First-principles data

r²SCAN run on hafnium boride (HfB2) (P6/mmm), migration of the Cu interstitial finished: μ(Cu) in the lowest-energy state = 0.0 Bohr magnetons, defect relaxation volume in the ground state = 21.5 Å³, shortest Cu-B distance in the lowest-energy state = 1.98 Å
rev-vdW-DF2 run on α-cristobalite SiO2(101) with 4.9 single silanols per nm², band of the torsion of OH bonded to Hf (one mode per cell) at the reacting site before the step Hf-O-H* + HfCl4 → Hf-O-HfCl3* + HCl (earlier: HfCl4 binds at O-H and loses Cl as HCl, then H2O replaces the grafted group's Cl with OH, releasing HCl (three times)), 1.6 nm² cell (remark: not checked against measurements; less sure, as it couples to atoms that were held) finished: infrared band strength per cell for out-of-plane polarisation = 17 km/mol
ωB97X-D3(BJ) run on gaseous AsHBr⁺, singlet, cation of: bromohydridoarsenic finished: distance between As and H = 1.525 Å, distance between As and Br = 2.191 Å, Br–As–H angle = 95 °
r²SCAN run on O vacancy occupied by a single H atom in amorphous In-Ga-Zn-O (In:Ga:Zn = 10:1:1), site mean (remark: a learned potential made the glass; not checked against measurements; in r2SCAN it would probably ionise first at some sites) finished: E_a,min of the single hop from H on metal to hydroxyl, q = +1 = 1.08 eV, lowest barrier for a single H hop between metal atoms, charge state +1 = 1.63 eV
LAK + Boltzmann transport with a constant mean free path run on bcc Hg, DFT-r2SCAN optimised crystal structure (remark: the same calculation in r2SCAN missed its lab check; the lattice has imaginary phonons at 295 K in one or more functionals) finished: weak-field ordinary Hall coefficient at 295 K = -10.2 ×10⁻¹⁰ m³/C
rev-vdW-DF2 run on H2 adsorbed on Ru(0001) precovered with 1.9 dmpd per nm², 1.59 nm² cell, dmpd: 2,4-dimethylpentadienyl (remark: this method missed its lab check on clean surfaces; an adsorbed state may be short-lived) finished: E_ads (negative if bound) = -0.22 eV
r²SCAN with half a core hole run on a-InGaZnO (In:Ga:Zn = 1:3:2), O atom (neighbours Ga at 1.87 Å (which has 5 O), Ga at 1.90 Å (4 O), Zn at 1.98 Å (4 O); 3.96 Å from the defect) at an O vacancy (charge +2; the missing O was bonded to 1 In, 1 Ga and 1 Zn; nearest metals In at 2.2 Å, Ga at 2.5 Å, Zn at 2.7 Å, Zn at 3.0 Å and Ga at 3.8 Å) (remark: such values missed their lab check; a learned potential made the glass; includes a lasting rearrangement of the glass) finished: change in oxygen K-edge X-ray absorption onset energy from that of the same atom without the defect = 0.22 eV, O K-edge absorption centroid shift relative to the same atom without the defect = -0.05 eV
RPBE ΔSCF on r²SCAN+rVV10 geometries run on bare NiSi(010), in the setting Pnma, whose b is the shortest axis, C atom (bonded to H and 2 C, and to Ni of the surface; one of 2 alike) of intact adsorbed CoCp(CO)2, coverage 0.89 per nm² (remark: its lab check passed, but had no case like this; the thin slab distorts; the surface is metastable, as it has a lower form; partly dissociated, with a bond stretched by over 18%; a bond of the surface opens) finished: C 1s core-level binding energy relative to E_F (calibrated against one experimental peak) = 283.97 eV